Calculated properties

AlAs/In0.0625Al0.9375As0.75P0.25 on GaAs(001) / HSE06 with spin–orbit coupling / barrier height for electrons going from AlAs to In$_{0.0625}$Al$_{0.9375}$As$_{0.75}$P$_{0.25}$: -0.054 eV / barrier height for holes going from AlAs to In$_{0.0625}$Al$_{0.9375}$As$_{0.75}$P$_{0.25}$: 0.048 eV / calculated energy gap of AlAs: 1.971 eV / calculated energy gap of In$_{0.0625}$Al$_{0.9375}$As$_{0.75}$P$_{0.25}$: 1.965 eV